| formula | space group | case | functional | remark | H − H(Pnnm) [meV per atom] |
|---|---|---|---|---|---|
| BeSe2 | C2/m | at 2 GPa | RPA@r²SCAN | doubtful: it includes the strain energy of another functional's geometry | 146.8 |